First-principles data

compound & case & functional & remark & N 1s binding energy shift relative to N bonded to 2 C and one Si in gas-phase SiMe2(NMe2)2 [eV] \\
\hline
a-SiO2 with OH coverage of 4.1 nm⁻² & N atom (in C5H15N2Si; bonded to 2 C and Si) of the adsorbed product of the step O-H* + SiMe2(NMe2)2 → O-SiMe(NMe2)2* + CH4, coverage 0.69 per nm² & PBEsol ΔSCF on r2SCAN+rVV10 geometries & not checked against measurements; one small patch, and a learned potential made the glass; the surface is metastable, as it has a lower form; the product may have lower forms & 0.22 \\